Calculated properties

the gas-phase dipolar dissociation e⁻ + IrF(CO)₂ → IrF(CO)⁻ + CO⁺ + e⁻ was studied in PBE0-D3(BJ)//ωB97X-D3(BJ) (remark: not checked against measurements), where its thermochemical threshold Eth(0 K) equals 13.69 eV.
A C atom (bonded to H, C and 2 Co) of gaseous dicobalt hexacarbonyl tert-butylacetylene (CCTBA) (free molecule) was studied in RPBE ΔSCF on r2SCAN+rVV10 geometries, where its C 1s core ionization energy (vacuum-level reference, calibrated using one measured peak) equals 290.09 eV and its C 1s XPS peak shift in binding energy, referenced to C with 4 bonded H neighbours in CH₄ vapour equals -0.75 eV.
lutetium-doped wurtzite Al₀.₆₇Sc₀.₃₃N (4.17% of cation sites) (unstressed, disorder represented by a single Al₃₀Sc₁₆Lu₂N₄₈ quasirandom cell) was studied in DFT (LDA), where its √(C33^D/ρ) equals 7.93 km s⁻¹.
Within optB88-vdW//rev-vdW-DF2, the loss of one H atom from adsorbed CH₃N(C)CH₂ to the Rh(111) surface, leaving CH₃N(C)CH* and H* (remark: not checked against measurements) is found to have a reaction energy with each species adsorbed separately of 0.19 eV.
Within harmonic transition-state theory on optB88-vdW//rev-vdW-DF2, the bond-breaking step H₂O* → OH* + H* on fluorine-precovered molybdenum (110), 10.7 F nm⁻² (surface cell area 1.12 nm²) (remark: the same calculation in rev-vdW-DF2 missed its lab check on clean surfaces' barriers; the layer has a lower arrangement that the search missed; the barrier may be too high, as the path starts above the reactants' lowest state) is found to have a lg(k_fwd/s⁻¹) at 200 °C of 4.7, a lg(k_fwd/s⁻¹) at 300 °C of 6.2, a lg(k_fwd/s⁻¹) at 400 °C of 7.3 and a base-10 logarithm of the per-site reverse rate constant in s⁻¹ at 300 °C and unit coverages of -2.5.
Within DFT (r2SCAN), interstitial H (charge 0; with a neutral H atom or a hole on O) in amorphous In-Ga-Zn oxide (In:Ga:Zn = 1:1:2) (remark: not checked against measurements; a learned potential made the glass; such forms are almost never the stable ones; some sites aren't minima in HSE06; most sites ionize in HSE06) is found to have a SD of the complete ESR hyperfine pattern from In, Ga and H (10-site average) of 17.3 mT, a second-moment width √M2 of the whole EPR spectrum from In, Ga and H hyperfine couplings (lowest of 10 sites) of 11.7 mT, a highest root-mean-square width of the overall ESR hyperfine envelope from In, Ga and H nuclei among 10 sites of 23.6 mT and a spread in overall ESR rms width from combined In, Ga and H hfs (1σ over 10 sites) of 3.8 mT.
Within DFT (LDA), SrHfO₃ perovskite containing 1 hafnium vacancy and 2 oxygen vacancies per 8 formula units (lowest-energy config. found, stress = 0, SG P1, pseudocubic a ≤ b ≤ c, single domain, 0 K, const. strain) (remark: the same calculation in r2SCAN+rVV10 missed its lab check) is found to have a smallest principal value of the zero-frequency dielectric tensor of 20.8, an intermediate principal static dielectric constant of 21.1 and a static dielectric constant κ along the highest-permittivity principal axis of 25.8.
Within rev-vdW-DF2, a stack of two oppositely oriented PtSe₂ monolayers halfway between the AbC AcB and AbC BaC arrangements (biaxial strain ε = +2%, site order: bottom to top, uppercase = anion) (remark: not checked against measurements; sensitive to the choice of valence shells) is found to have an E − E(AbC AcB) of 33.30 meV per unit cell and a vertical distance between the nearest atomic planes of adjacent layers of 2.884 Å.
Within RPBE//rev-vdW-DF2, the reaction 4/3 RhAl(s) + Rh(CH2CHCH2)(CO)2(g) → 2/3 Al2O3(s) + 7/3 Rh(s) + 15/4 C(s) + 5/4 CH4(g) (remark: this method missed its lab check, putting depositions too far uphill) is found to have a reaction energy (electronic) of -4.57 eV, a reaction free energy at 200 °C with each gas at 1 bar of -3.97 eV, a reaction free energy at 300 °C with each gas at 1 bar of -3.85 eV and a reaction free energy at 400 °C with each gas at 1 bar of -3.72 eV.
cluster of 5 Ta atoms on freestanding single-layer MoS₂ with one S vacancy per 16 top-layer S sites (lowest total energy among the structures sampled, no cluster-surface reaction) was studied in r2SCAN+rVV10 (remark: this method missed its lab check; rests on an intact structure that is metastable against reacting with the surface), where its energy per metal atom referenced to the bulk phase of the metal equals 2.38 eV and its binding energy per atom relative to free atoms (positive = bound) equals 5.93 eV.
Within RPBE on PBEsol geometries, Mn_Ir at the 1/2⟨110⟩ edge dislocation in Ir (Fm-3m, No. 225) (b = 1/2⟨110⟩, line direction ⟨112⟩, slip plane (111), defect spacing of 9.4 Å along the line) (remark: the same calculation in r2SCAN missed its lab check in other metals) is found to have a defect–dislocation interaction energy, with attraction counted as positive of 0.30 eV.
the aqueous [VOF₂(OH)(H₂O)₂] complex (distorted octahedron, spin multiplicity 1) was studied in B3LYP-D4/C-PCM with no outer waters, where its bond distance R(V–F) equals 1.813 Å, its vanadium–oxo bond distance equals 1.571 Å, its bond length R(V–OH) equals 1.781 Å, its shortest V–OH2 bond length equals 2.164 Å and its max. vanadium–water bond length r(V–Ow) equals 2.393 Å.
free-standing defect-free H-phase MoS₂ monolayer with one Ni adatom, at 4% biaxial tensile strain was studied in rev-vdW-DF2 on r2SCAN+rVV10 geometries (remark: not checked against measurements), where its activation energy for penetration of the sheet from the site where it lands equals 2.04 eV.
Within DFT-PBEsol, interstitial copper in 3C-SiC (F-43m, No. 216) (charge state +1) is found to have an isotropic on-site force constant of Cu of 14.9 eV/Å².
Within DFT (r2SCAN), Cd₂Hg (I4/mmm, No. 139) (r2SCAN-relaxed structure) is found to have a ballistic conductance per unit area across the (001) plane of 0.675 ×10¹⁵ S/m², a ballistic conductance per unit area across the (100) plane of 0.660 ×10¹⁵ S/m², a ballistic conductance per unit area across the (110) plane of 0.671 ×10¹⁵ S/m², a ballistic conductance per unit area across the (101) plane of 0.687 ×10¹⁵ S/m² and a ballistic conductance per unit area across the (111) plane of 0.688 ×10¹⁵ S/m².
Within B2GP-PLYP-D3(BJ)//ωB97X-D3(BJ), the gas-phase dissociative electron attachment e⁻ + YOF → YF⁻ + O (remark: not checked against measurements) is found to have a thermochemical threshold Eth(0 K) of 6.04 eV.
Re on Ga's site in wurtzite GaN (P63mc) (in its lowest form at each charge) was studied in DD-r2SCAN (remark: not checked against measurements), where its relaxation volume ΔV_rel of the +1 charge state, Fermi energy at the valence band edge equals 4.2 Å^3, its V_rel (q = +1, EF = CBM) equals 10.3 Å^3, its sensitivity of the defect formation energy to biaxial tensile strain in the (001) plane, charge state +1, electron chemical potential at the VBM equals -152 meV/%, its strain derivative of the defect formation energy for uniaxial stress along [100] (tensile strain positive), charge state +1, EF at the VBM, minimum over defect orientations equals -61 meV/% and its max ∂E_form/∂ε for [100] uniaxial stress, tension positive, maximum taken over orientations, charge state q = +1, εF = VBM equals -46 meV/%.
perovskite-type CaHfO₃ (SG Pnma, σij = 0, pseudocubic a ≤ b ≤ c) was studied in r2SCAN+rVV10 (remark: not checked against measurements), where its average bond angle at anions shared by neighboring octahedra equals 146.1 degrees and its max. cell-angle deviation from 90° equals 1.9 degrees.
the reaction IrCp(CO)2* → Ir(cyclo[CCHCHCHCH])(CO)2* + H* on Al/Ir-terminated IrAl(110) was studied in harmonic transition-state theory on optB88-vdW//rev-vdW-DF2 (remark: the same calculation in rev-vdW-DF2 missed its lab check on barriers), where its lg(k_fwd/s⁻¹) at 200 °C equals 5.5, its lg(k_fwd/s⁻¹) at 300 °C equals 6.7, its lg(k_fwd/s⁻¹) at 400 °C equals 7.6, its base-10 logarithm of the per-site reverse rate constant in s⁻¹ at 300 °C and unit coverages equals 2.5 and its log10 of the reactive sticking coefficient at 300 °C equals 0.0.
Within HSE06 ΔSCF on r2SCAN geometries, an In atom (with a share of the trapped electrons; neighbours O at 2.13, 2.17, 2.24 and 2.41 Å; nearest metal Zn at 2.53 Å; 2.88 Å from the defect) at interstitial H (charge -1; as a hydroxyl; nearest metals Zn at 2.6 Å, In at 2.7 Å, In at 2.7 Å, Zn at 2.9 Å and In at 2.9 Å) in amorphous In-Ga-Zn-O (In:Ga:Zn = 2:1:2) (remark: not checked against measurements; a learned potential made the glass; it may ionize in a larger cell; metals trap two of the electrons, and in HSE06 such forms are almost never as stable as charge +1; without the cell's charged background, about 0.2 eV higher per unit of positive charge) is found to have a core-electron binding energy shift ΔCEBE of In 3d from the In mean in the defect-free film of -0.88 eV.
Hf(MeCp)2Me(OMe) adsorbed on amorphous SiO2 with 4.1 F per nm² (0.69 intact molecules per nm²) was studied in HSE06-D3//r2SCAN+rVV10 (remark: not checked against measurements; partly dissociated, with a bond stretched by over 18%; one small patch, and a learned potential made the glass; the surface is metastable, as it has a lower form), where its adsorption energy E_ads (negative = exothermic) equals -0.85 eV.
Within PBE0-D3(BJ)//ωB97X-D3(BJ), gas-phase abstraction from RhCl(PF₃)₂ by SiH₃ to form Rh(PF₃)₂ and SiH₃Cl (remark: the same calculation in ωB97M-V missed its lab check on activation energies; the saddle lies below the separated products; part of the path wasn't followed, so the barrier may be higher) is found to have a transition-state enthalpy at 298 K (relative to the separated reactants, doublet path) of -153.1 kJ/mol.
the iodine–gold neutral-atom pair in isolation (energies in the center-of-mass system, collision at zero impact parameter, lowest state found) was studied in scalar-relativistic PBE0 (remark: not checked against measurements), where its closest-approach distance at 1 eV equals 1.988 Å, its closest-approach distance at 3 eV equals 1.908 Å, its closest-approach distance at 10 eV equals 1.746 Å, its closest-approach distance at 30 eV equals 1.538 Å, its closest-approach distance at 100 eV equals 1.275 Å and its closest-approach distance at 300 eV equals 1.032 Å.
A nitrogen dopant on an oxygen site in bixbyite In₂O₃ (lowest-energy structure taken separately for each charge) was studied in hybrid DFT (HSE06) (remark: the supercell may bias an open shell's anisotropy; not checked against measurements), where its lowest eigenvalue of the elastic dipole tensor in charge state 0 (positive for lattice expansion) equals 1.4 eV, its second-largest principal component of the elastic dipole tensor for charge state 0 (positive if the defect expands the lattice) equals 1.9 eV and its elastic dipole tensor, max. principal value (q = 0, > 0 for expansion) equals 4.8 eV.
wurtzite GaN with 16.7% Be and 16.7% Si on the cation sublattice (stress-free, Ga₃₂Be₈Si₈N₄₈ SQS supercell, one configuration, monodomain) was studied in DFT (LDA) (remark: not checked against measurements), where its piezoelectric coefficient e33 equals 0.73 C m⁻², its piezoelectric coefficient e31 equals -0.33 C m⁻², its piezoelectric coefficient e15 equals -0.23 C m⁻² and its thin-film piezoelectric stress constant e31,f (clamped) equals -0.50 C m⁻².
Within PBE0-D3(BJ)/SMD//B3LYP-D4, the aqueous oxidation of the Ge-H bond of Ge(SiH3)3-H (a cluster model of SiGe) by peracetic acid (3 further explicit waters, etchant at 1 mol/L, one-step oxidation) (remark: this method missed its lab check; B3LYP-D4 and ωB97M-V disagree, so the saddle may be misplaced; ωB97M-V's barriers for Ge and SiGe are far above those from measured etch rates) is found to have a ΔG‡ at 25 °C (maximum rise in G from the reactants or any prior minimum) of 97.9 kJ/mol and a log₁₀(k_TST/s⁻¹) per bond (25 °C, [etchant] = 1 M) of -4.4.
Within PBEsol + Landauer transport, Mo substituting for Al at the Σ5 (310)[001] symmetric tilt grain boundary in CsCl-type NiAl (3.86 solute atoms per nm²) (remark: the same calculation in r2SCAN missed its lab check on pure metals' clean boundaries; may not be converged) is found to have a solute contribution to the specific grain boundary resistance of 0.491 fΩ m², a specific resistance (resistance × area) of 1.05 fΩ m², a mean electron reflection probability of 51.3 % and a Landauer–Büttiker conductance per unit area of 0.4898 ×10¹⁵ S/m².
Within r2SCAN+rVV10 on rescaled rev-vdW-DF2 geometries, Ga_Si in Mo₃Si(110) (Si-terminated, top-plane site) (remark: the same calculation in rev-vdW-DF2 missed its lab check on pure metals) is found to have a formation energy of substitutional Ga at the Si site relative to GaH₃(g) − 3/2 H₂(g) and Si(s) of -1.12 eV and an energy of the impurity at this site relative to the same kind of site 3.2 Å deep (negative means more stable here) of -0.07 eV.
Within LAK, Pt₄La₃ (R-3, No. 148) (r2SCAN-relaxed structure) is found to have a ballistic conductance per unit area across the (0001) plane of 0.310 ×10¹⁵ S/m², a ballistic conductance per unit area across the (10-10) plane of 0.218 ×10¹⁵ S/m², a ballistic conductance per unit area across the (11-20) plane of 0.216 ×10¹⁵ S/m² and a ballistic conductance per unit area across the (10-11) plane of 0.293 ×10¹⁵ S/m².
Ta(HBr)(NH₂)Br₂ on N-terminated ε-TaN(10-11) was studied in rev-vdW-DF2 (remark: some starts fell apart, so it may be short-lived), where its net atoms-in-molecules (AIM) charge of the adsorbate equals -0.46 e, its ΔWF on adsorption, 1.12 nm² per adsorbate equals -0.42 eV and its highest harmonic wavenumber of the adsorbate equals 3415 cm^-1.
A C atom (bonded to 2 H, N and C) of intact adsorbed BuNH2 on adsorbate-free Ru(0001) (coverage 0.99 × 10¹⁴ cm⁻²) was studied in r2SCAN ΔSCF on r2SCAN+rVV10 geometries (remark: its lab check passed, but had no case like this), where its C 1s XPS peak position on a Fermi-referenced binding-energy scale calibrated with one measured line equals 285.92 eV.
Within LAK on r2SCAN geometries, a Zn atom (bonded to 4 O; to 5 O without the defect; 3.96 Å from the defect) at an O vacancy holding one H (charge +1; as H on metal; the missing O was bonded to 1 In and 3 Zn; nearest metals Zn at 1.6 Å, Zn at 2.3 Å, In at 2.3 Å, Zn at 2.9 Å and Zn at 3.6 Å) in a-InZnO (In:Zn = 1:2) (remark: such values missed their lab check; a learned potential made the glass; includes a lasting rearrangement of the glass) is found to have a ⁶⁷Zn quadrupole coupling constant (C_Q) of 17.0 MHz.